With HSE06, we obtain for an intermetallic Ir$_{3}$Ga$_{2}$Al(101) slab (P4/mmm) (slab thickness = 8.6 Å) (remark: doubtful: it includes the strain energy of another functional's geometry) an E$_{surf}$ of 2.2 J/m².
With r2SCAN+rVV10, we obtain for an intermetallic FeCu$_{8}$(110) slab (I4/mmm) (slab thickness = 10.7 Å) (remark: not the ground state; doubtful: it includes the strain energy of another functional's geometry) an E$_{surf}$ of 2.0 J/m².
With PET-OMat-S (machine-learned potential), we obtain for an intermetallic VIrGa(10$\bar{1}$0) slab (P$\bar{6}$2m) (slab thickness = 12.4 Å) an E$_{surf}$ of 2.1 J/m².
Calculations on an intermetallic Ag$_{3}$Al$_{4}$(11$\bar{2}$0) slab (R$\bar{3}$m) (slab thickness = 5.9 Å) with PET-MAD-S 1.6 (machine-learned potential) (remark: doubtful: the cells may differ in a second way, such as a distortion that only some of them made, so their differences needn't come from the stated change) yield an E$_{surf}$ of 1.0 J/m².
Calculations on an intermetallic Ti$_{5}$AlPb$_{2}$(101) slab (I4/mcm) (slab thickness = 6.9 Å) with PBEsol yield an E$_{surf}$ of 1.7 J/m².
With PBEsol, we obtain for an intermetallic Ti$_{3}$MnPd$_{4}$(110) slab (P4/mmm) (slab thickness = 10.9 Å) an E$_{surf}$ of 2.0 J/m².
Calculations on the (100) facet of mercury zinc sulfide (Hg$_{2}$Zn$_{3}$S$_{5}$) (Imm2) (slab thickness = 5.9 Å) with PBEsol yield an E$_{surf}$ of 0.4 J/m².
With PBEsol, we obtain for the (001) surface of Au4Cu4Ge (I4/mmm) (3.8 Å film) an E$_{surf}$ of 1.3 J/m².
Calculations on the (110) surface of InGaSSe (Pmn21) (11.8 Å film) with PBEsol+D3 (remark: doubtful: it includes the strain energy of another functional's geometry) yield an E$_{surf}$ of 0.5 J/m².
With SCAN+rVV10, we obtain for the (110) facet of potassium sodium phosphide (KNa$_{2}$P) (Fm$\bar{3}$m) (slab thickness = 12.7 Å) (remark: doubtful: it includes the strain energy of another functional's geometry) an E$_{surf}$ of 0.5 J/m².
Calculations on the (100) facet of indium gallium phosphide (In$_{5}$GaP$_{6}$) (C2) (slab thickness = 12.3 Å) with r2SCAN yield an E$_{surf}$ of 0.7 J/m².
Calculations on an intermetallic PdIn$_{2}$(100) slab (I4/mcm) (slab thickness = 13.1 Å) with MACE-MPA-0 (machine-learned potential) yield an E$_{surf}$ of 0.8 J/m².
With r2SCAN, we obtain for an intermetallic Y$_{2}$PdAuAl$_{4}$(010) slab (Amm2) (slab thickness = 6.5 Å) an E$_{surf}$ of 1.6 J/m².
With r2SCAN, we obtain for the (10$\bar{1}$0) facet of yttrium gallium antimonide (Y$_{6}$GaSb$_{2}$) (P$\bar{6}$2m) (slab thickness = 21.2 Å) an E$_{surf}$ of 0.9 J/m².
Calculations on an intermetallic V$_{2}$WFe(110) slab (Fm$\bar{3}$m) (slab thickness = 4.2 Å) with r2SCAN+rVV10 (remark: doubtful: a missing or small moment may come from starting with too little spin, or none) yield an E$_{surf}$ of 3.3 J/m².
With LDA, we obtain for an intermetallic FeIr$_{5}$(010) slab (Cm) (slab thickness = 5.4 Å) (remark: doubtful: it includes the strain energy of another functional's geometry) an E$_{surf}$ of 4.0 J/m².
With SevenNet-0+D3(BJ) (machine-learned potential), we obtain for the (010) surface of LaPbO2Cl (P21/m) (8.2 Å film) an E$_{surf}$ of 0.7 J/m².
With MS-PBEl, we obtain for an intermetallic TiTaWAl(110) slab (P4mm) (slab thickness = 4.6 Å) (remark: doubtful: it includes the strain energy of another functional's geometry) an E$_{surf}$ of 2.3 J/m².
Calculations on the (110) surface of Ba2LuWO6 (Fm-3m) (8.8 Å film) with PET-OMat-S (machine-learned potential) yield an E$_{surf}$ of 1.1 J/m².
With PBEsol, we obtain for a zinc(II) oxide(110) slab (I4cm) (slab thickness = 4.5 Å) an E$_{surf}$ of 1.1 J/m².
With HSEsol+SOC, we obtain for a cubic double perovskite Cs$_{2}$KInCl$_{6}$(110) slab (slab thickness = 11.5 Å) (remark: doubtful: it includes the strain energy of another functional's geometry) an E$_{surf}$ of 0.2 J/m².
Calculations on an intermetallic MgY$_{3}$Ir$_{3}$Zn$_{2}$(010) slab (Amm2) (slab thickness = 6.1 Å) with PET-MAD-S 1.6 (machine-learned potential) yield an E$_{surf}$ of 1.6 J/m².
With HSE06, we obtain for an intermetallic Ag$_{3}$In$_{2}$Sn$_{2}$(110) slab (C2/m) (slab thickness = 9.0 Å) (remark: doubtful: it includes the strain energy of another functional's geometry) an E$_{surf}$ of 0.4 J/m².
With HSE06, we obtain for an intermetallic CrAu$_{8}$Ag$_{2}$(100) slab (P$\bar{1}$) (slab thickness = 9.8 Å) (remark: not the ground state; doubtful: it includes the strain energy of another functional's geometry) an E$_{surf}$ of 1.0 J/m².
With PBEsol, we obtain for the (001) facet of barium strontium germanide (BaSrGe$_{3}$) (Cmcm) (slab thickness = 6.3 Å) an E$_{surf}$ of 0.6 J/m².
With MACE-MPA-0 (machine-learned potential), we obtain for the (001) surface of Ti4NiAl7 (Immm) (6.0 Å film) an E$_{surf}$ of 1.8 J/m².
With PBEsol, we obtain for an intermetallic Mg$_{4}$Zr$_{5}$(100) slab (I4/mmm) (slab thickness = 4.7 Å) an E$_{surf}$ of 1.6 J/m².
With r2SCAN, we obtain for the (100) surface of ErMn2Si2 (I4/mmm) (3.8 Å film) (remark: doubtful: it includes the strain energy of another functional's geometry) an E$_{surf}$ of 1.7 J/m².
With HSE06, we obtain for a NiPS(100) slab (Pca2$_{1}$) (slab thickness = 10.9 Å) (remark: doubtful: it includes the strain energy of another functional's geometry) an E$_{surf}$ of 0.3 J/m².
With PET-OMat-S (machine-learned potential), we obtain for the (100) surface of CaHfIr (P4/nmm) (6.7 Å film) an E$_{surf}$ of 1.1 J/m².
Calculations on the (100) surface of PtNi2Ga (I-4m2) (3.7 Å film) with PBEsol yield an E$_{surf}$ of 2.1 J/m².
Calculations on an intermetallic Sc$_{2}$NiAl(110) slab (P4/mmm) (slab thickness = 11.3 Å) with HSEsol (remark: doubtful: it includes the strain energy of another functional's geometry) yield an E$_{surf}$ of 1.6 J/m².